Calculated properties

r2SCAN meta-GGA run on Zr5Hg3 in I4/mcm, (101) surface finished: workfunction = 3.8 eV
r2SCAN meta-GGA run on (11-20)-oriented KAg2In3 surface in No. 191 finished: workfunction = 3.6 eV
r2SCAN meta-GGA run on (011)-oriented Ca2Ni2Cu surface in No. 71, ISPIN = 1 finished: workfunction = 2.8 eV
r2SCAN meta-GGA run on (103)-oriented BaCo2P2 surface in No. 139 finished: workfunction = 3.4 eV
r2SCAN meta-GGA run on (111)-oriented Hf2GaSi surface in No. 11 finished: workfunction = 4.4 eV
r2SCAN meta-GGA run on (102)-oriented Zr4CuGe surface in No. 124 finished: workfunction = 3.5 eV
r2SCAN meta-GGA run on (12-31)-oriented Nb7Ru6B8 surface in No. 175 finished: workfunction = 4.5 eV
r2SCAN meta-GGA run on (211)-oriented Hf4NiGa surface in No. 124 finished: workfunction = 4.2 eV
r2SCAN meta-GGA run on (201)-oriented Hf2Be2In surface in No. 127 finished: workfunction = 4.2 eV
r2SCAN meta-GGA run on (112)-oriented Ni8ZnSi2 surface in No. 12, ISPIN = 1 finished: workfunction = 5.0 eV
r2SCAN meta-GGA run on (10-12)-oriented hcp Sc surface finished: workfunction = 3.0 eV; vs expt.: Sc (hcp, P63/mmc): work function 3.5 eV
r2SCAN meta-GGA run on (100)-oriented W11Al4 surface in No. 2 finished: workfunction = 4.2 eV
r2SCAN meta-GGA run on (10-10)-oriented Ni2Ga2Ge surface in No. 164, ISPIN = 1 finished: workfunction = 4.7 eV
DFT (PBEsol) run on (101)-oriented Hf2N surface in No. 136 finished: workfunction = 3.3 eV
r2SCAN meta-GGA run on (0001)-oriented Ta2VC2 surface in No. 166 finished: workfunction = 4.8 eV
r²SCAN+rVV10 run on Ni5SbSe2 in I4/mmm, (001) surface, no spin finished: workfunction = 4.8 eV
r2SCAN meta-GGA run on Rh3Bi2Se2 in C2/m, (001) surface finished: workfunction = 4.4 eV
r2SCAN meta-GGA run on (001)-oriented Ho3Cu7Si4 surface in No. 12 finished: workfunction = 3.9 eV
RPBE run on In2Sn5Bi2 in C2/m, (31-2) surface finished: workfunction = 3.9 eV
r2SCAN meta-GGA run on (11-1)-oriented Y2Ir2Ge surface in No. 15 finished: workfunction = 3.3 eV
r2SCAN meta-GGA run on (10-10)-oriented ThSi2 surface in No. 191 finished: workfunction = 4.4 eV
r²SCAN+rVV10 run on (100)-oriented AgSbTe surface in No. 62 finished: workfunction = 4.5 eV
r2SCAN meta-GGA run on (103)-oriented Hf3OsCu2 surface in No. 123 finished: workfunction = 4.0 eV
r²SCAN+rVV10 run on (10-10)-oriented Lu3Pd4 surface in No. 148 finished: workfunction = 3.6 eV